Computed values

low-density non-crystalline InGaZnO4 (mass density 5.53 g/cm³), O atom (bonded to 1 In, 1 Ga and 1 Zn at 1.84 to 2.18 Å), quenched, defect-free, sample ID 5 by r²SCAN with semicore states (remark: such values missed their lab check; a learned potential made the glass; the sign means little, as η is near 1) → quadrupole coupling C_Q of ¹⁷O -3.35 MHz